First-principles data

CuMgO2 (P-6m2), biaxial ε∥ = +2%, (0001) plane
functional: LDA
remark: doubtful
energy difference ΔE with respect to the unstrained lattice: 6.175 meV per atom

GeSnS2Se2, sheet
functional: PBEsol
EA: 5.50 eV